[HISS] Cr₄N (space group Fdd2, no. 43), (010) slab, slab thickness = 9.2 Å (remark: doubtful: it includes the strain energy of another functional's geometry): surface energy per unit area = 2.42 J m-2
[DFT (LDA)] MgNiP (space group P4/nmm, no. 129), (100) slab, slab thickness = 5.6 Å (remark: doubtful: it includes the strain energy of another functional's geometry): surface energy per unit area = 1.35 J m-2
[hybrid DFT (HSE06)] Pt₅Cu (space group C2/m, no. 12), (110) slab, slab thickness = 8.0 Å (remark: doubtful: it includes the strain energy of another functional's geometry): surface energy per unit area = 1.97 J m-2
[BEEF-vdW] LaAu₂Zn₂ (space group I4/mmm, no. 139), (100) slab, slab thickness = 8.2 Å (remark: doubtful: it includes the strain energy of another functional's geometry): surface energy per unit area = 0.95 J m-2